Simulation summary

With r2SCAN with semicore states, we obtain for a Ga atom (bonded to 4 O at 1.82 to 1.89 Å) (the 2nd highest in coupling of 3 such) in a-InGaZnO4 obtained at a quenching rate of 270 K ps⁻¹ (defect-free, melt-quenched sample 6) (remark: such values missed their lab check; a learned potential made the glass) a quadrupole coupling C_Q of ⁷¹Ga of 20.2 MHz.